Formula  Space group  Functional  Resistivity at 300 K [μΩ cm]
Zr2Ta2C3  C2/m, No. 12  r2SCAN  20
Sc3SbTe2  P-3m1, No. 164  PBEsol  39
ScPd2In2  P-3m1, No. 164  r2SCAN  10
Ag3ZnIn  P-1, No. 2  r2SCAN  9
TbNiIn2  Cmcm  r2SCAN  26
YZrN2  R-3m, No. 166  r2SCAN  14
Hf2PbC  P63/mmc, No. 194  r2SCAN  17
BaMg2Sn2  P4/nmm  PBEsol  49
La3Pd5  Cmcm, No. 63  r2SCAN  64
La4BiSe3  R-3m, No. 166  r2SCAN  42
Ge2Se3  P-3m1, No. 164  PBEsol  43
Ho4HfIr5  P4/mmm, No. 123  r2SCAN  10
epsilon-Ti2N  P42/mnm  r2SCAN  23
PrNiP  P63/mmc, No. 194  r2SCAN  53
LaSc4Pd5  P4/mmm, No. 123  PBEsol  19
IrCuAl2  Cmme, No. 67  r2SCAN  25
LiHo4Al3  I4/mmm, No. 139  PBEsol  58
L21 ScCu2Ga  -  r2SCAN  17
NaSn3Te4  Cmmm  PBEsol  92
ThZrSb  I4/mmm, No. 139  r2SCAN  48
Ca2ScPt7P3  I-4m2  PBEsol  52
ordered Hf0.5Ti0.5C  R-3m, No. 166  r2SCAN  14
Ti5CN4  R-3m, No. 166  PBEsol  16
RbLa3Se4  P63/mmc, No. 194  r2SCAN  77